First-principles data

r²SCAN gives Mn substituting for Si at the coincidence interface of Si-terminated CoSi2(111) with Ru(0001) (most stable site, one solute atom per 0.86 nm², matched at 7:13 surface cells, rotated by 5.2°, Ru strained by 2% and 2%) (remark: an idealized interface, with no sites tried inside the Ru) a smallest Mn-Co spacing around the Mn solute of 2.36 Å, a smallest Mn-Si spacing around the Mn solute of 2.63 Å, a smallest Mn-Ru spacing around the Mn solute of 2.70 Å, a Bader partial charge of the Mn impurity atom of 0.70 e, a Hirshfeld-partitioned magnetic moment of solute Mn of 3.33 Bohr magnetons and a Voronoi volume of the Mn solute of 13.2 Å³.